First-principles data

## calcium hafnium oxide (Ca₂HfO₄) (P2₁/c), gap: HSE06, wavelength: 589, thickness: 500
r2SCAN+rVV10 results
calculated Kane energy EP of the lowest direct interband transition: 0.44 eV

## manganese iron fluoride (MnFeF₆) (P2₁/c)
a test of r2SCAN+U's magnetic order (no splitting calculated) results
average altermagnetic splitting ⟨ΔE⟩ from HSE06: 0.000 eV

## gadolinium iron carbide (GdFeC₂) (Amm2)
r2SCAN results
crystal density: 7.71 g/cm3
cohesive energy: 6.21 eV per atom
total density of states (TDOS) at EF: 0.09 per eV per atom

## Sb3S2Cl5 (I-43m)
r2SCAN results
mean atomic volume: 24 Å3/atom

## Pb2AuI7 (I212121)
PBE results
mean atomic volume: 73 Å3/atom

## CoFeO(PO4) (C2/c)
r2SCAN results
formation energy: -1.9 eV per atom

## hafnium sulfide (HfS₂) (P-3m1)
PBE results
formation energy: -1.6 eV per atom

## Cu₂IO₆ (C2/c)
r2SCAN+rVV10 results
largest site-resolved magnetic moment: 0.64 μB
spontaneous magnetization: 0.00 T
E(lowest non-FM order) − E(FM): -6.5 meV per magnetic atom

## barium manganese technetium oxide (Ba₂MnTcO₆) (P-6m2)
r2SCAN+U results
crystal density: 6.08 g/cm3
E_hull (compound itself excluded from the hull): 53 meV atom⁻¹

## lithium lanthanum europium telluride (LiLaEuTe₃) (Cmcm)
PBE results
net magnetic moment μ: 1.2 μ_B/atom

## actinium tin bromide (AcSn₂Br₇) (C2/c)
r2SCAN+rVV10 results
calculated Eg: 3.0 eV

## Sc₅N₃S₃ (Cm)
r2SCAN results
net magnetic moment μ: 0.0 μ_B/atom